1. Pu2Ni2In (P4/mbm), (100) surface, 3.5 Å film: PBEsol+SOC (remark: not the ground state) surface energy per unit area 1.5 J m⁻²
2. Fe5Ir(1 0 0) (Cmmm), 8.1 Å thick: HSE06 theoretical bandgap energy 0.0 eV
3. RbAlS2(1 1 0) (Ama2), 7.8 Å thick: HSE12+SOC theoretical bandgap energy 3.9 eV
4. NbWSi2C4 (P3m1), substitutional N on the C site (NC) (next to 1 Si and 3 W), 1 out of 16: r2SCAN unit-cell edge length a 3.134 Å, unit cell dimension c 11.07 Å, ⟨d_NN⟩ (dopant site, 4-fold coordination) 2.055 Å, relative change in volume per atom -0.620 %
5. In4Ga3P6As (Cm), neutral P vacancy (VP) (site 3 of 6), 42-atom simulation cell, with respect to the elemental phases: OFR2 (remark: doubtful: it includes the strain energy of another functional's geometry) formation enthalpy 3.3 eV
6. chalcopyrite ZnSiAs2 (I-42d), Pb substituting for Zn, 1 in 10: r2SCAN substitution energy 2.3 eV
7. SrMgAlSn2 (I-4m2): r2SCAN unit-cell edge length a 4.535 Å, unit cell dimension c 13.19 Å
8. GdPtP (P-6m2): SevenNet-l3i5 (machine-learned potential) average volume per atom 20 Å³ per atom
9. L12 AuCu3 (Pm-3m), (311) surface, 5.6 Å film: r2SCAN+SOC theoretical bandgap energy 0.0 eV; vs measured: bulk AuCu3 (Pm-3m): band gap = 0 eV (a metal, no gap)
10. TiSnPt2S8 (P3m1), P substituting for S (site 5 of 8), 1 in 32: HSE06 theoretical energy of the lowest unoccupied state relative to the highest occupied state 0.000 eV
11. BaMgAgGa(11-20) (R3m), 9.4 Å thick: r2SCAN DOS near E_F (about ±0.2 eV) 0.408 states/eV per atom
12. YInGaN3(0 0 1) (P21), 10.6 Å thick: r2SCAN VBM depth below vacuum 3.7 eV
13. SnSi3Ge4 (Pm), C substituting for Ge (site 6 of 8), 1 in 16: LC-ωPBE theoretical maximum bandgap in the neighbourhood of the Fermi energy 3.917 eV, theoretical energy of the lowest unoccupied state relative to the highest occupied state 3.917 eV
14. ullmannite-type IrBiTe, neutral Ir vacancy (VIr), 48-atom simulation cell, with respect to the elemental phases: SCAN (remark: doubtful: it includes the strain energy of another functional's geometry) formation enthalpy 2.2 eV
15. TiTa2W8(0 0 1) (C2/m), 13.7 Å thick: PBEsol electron work function 4.1 eV
16. CaMgGa2 (Fm-3m): PET-OMAD-S (machine-learned potential) bulk modulus B_0 43 GPa
17. CaScSb(1 0 0) (I4/mmm), 4.5 Å thick: MACE-MPA-0 (machine-learned potential) surface energy per unit area 0.8 J m⁻²
18. CsIBr2 (R-3m): r2SCAN electron effective mass 0.87 m_0
19. WAg(1 1 0) (Cmme), 10.3 Å thick: HSEsol (remark: doubtful: it includes the strain energy of another functional's geometry) surface energy per unit area 2.2 J m⁻²
20. InGaB2As4(0 1 0) (P1), 9.2 Å thick: HSE06 mean nearest-neighbour distance 2.185 Å, distance between the top and bottom atomic planes of the slab 8.153 Å, smallest interatomic separation 2.007 Å
21. TaNbPt6 (Pmm2): r2SCAN volumetric mass density 19.20 g cm⁻³, mean nearest-neighbour distance 2.777 Å, Ta–neighbour distance averaged over the 12 closest atoms 2.802 Å, Nb–neighbour distance averaged over the 12 closest atoms 2.803 Å
22. Nb4W3Mo4, (110) thin film, film thickness ~9 Å, plane indexed on the ordered lattice, Ta replacing the outermost W atoms: r2SCAN electron work function 4.2 eV
23. SrMg6In6 (C2/m), neutral Mg vacancy (site 2 of 2), 26-atom cell, from the pure elements: r2SCAN+D3(BJ) formation enthalpy 0.8 eV
24. HfTiSi (P-62m): r2SCAN ΔE_f -0.8 eV atom⁻¹
25. MgCu2Se2(11-20) (R-3m), 11.7 Å thick: optB86b-vdW VBM depth below vacuum 5.0 eV
26. BaMn2Ge2(1 0 1) (I4/mmm), 7.7 Å thick: r2SCAN electron work function 3.5 eV
27. Ba2Zn4In3Sn (C222), substitutional Cu on the Zn site (CuZn) (site 2 of 3), 1 out of 12: PBEsol (remark: doubtful) substitution energy 0.4 eV
28. Sc2Pt2In (P4/mbm): PBEsol (remark: without LO-TO splitting) highest phonon wavenumber at q = 0 (without LO–TO splitting) 276 cm⁻¹
29. BaPdSn (P213): SevenNet-0 (machine-learned potential) average volume per atom 31 Å³ per atom
30. Zr3Nb2N5(1 0 0) (C2/m), 13.8 Å thick: r2SCAN+D3(BJ)-ATM+SOC (remark: doubtful: it includes the strain energy of another functional's geometry) surface energy per unit area 2.8 J m⁻²
31. KAs4O6Br (P6/mmm), neutral Br interstitial (Br_i), 36-atom simulation cell: r2SCAN maximum host-atom displacement 1.274 Å
32. NaSnBr3 (Cmc21): r2SCAN+rVV10 theoretical direct gap E_g,dir 2.739 eV